First-principles data

Compound; Space group; Method; Valence spin splitting [meV]; Valence spin splitting coefficient α [eV Å]; Conduction spin splitting [meV]; Conduction spin splitting coefficient α [eV Å]
NaTlF4; #123; r2SCAN+SOC; 0.00; 0.00; 0.00; 0.00